Calculated properties

[r²SCAN] amorphous oxide of In and Ga in the atomic ratio 1:2, O atom (bonded to 1 In and 2 Ga at 1.85 to 2.17 Å), non-defective cell, melt-quench realization 2 (remark: such values missed their lab check; a learned potential made the glass): quadrupole coupling C_Q of ¹⁷O = 5.07 MHz, field-gradient asymmetry η = 0.21
[HSE06 (relaxed in HSE06)] V_O filled by one H in amorphous InGaZnO4 (cooling rate = 3 K/ps), 22 potential electron traps sampled, Fermi level at the conduction band bottom (remark: a learned potential made the glass; not checked against measurements): share of sites whose stable charge is +1 = 100 %